Calculated properties

SnBiSbTe4, Pb substituting for Bi in a sheet, 1 in 4 by r2SCAN meta-GGA => unit cell dimension b 7.609 Å, out-of-plane distance between the outermost atoms 11.25 Å, avg. dopant–NN distance (6 neighbors) 3.223 Å
MgPt2Al2 (space group #59) by r2SCAN meta-GGA => unit cell dimension b 4.289 Å, ρ_calc 9.386 g/cm3, avg. NN distance rNN 2.576 Å, average distance from Al to its 4 nearest neighbors 2.591 Å
AgNCO (space group P21/m), S substituting for O, 1 in 8 by r²SCAN+D3(BJ) => unit cell dimension b 5.772 Å, lattice parameter c 5.749 Å, mean dopant–nearest-neighbour distance 1.610 Å, lattice volume change on a per-atom basis 4.760 %
AgCl4 (space group C2/m) by r²SCAN+D3(BJ) (remark: doubtful: two programs disagree under rev-vdW-DF2) => unit cell dimension b 13.01 Å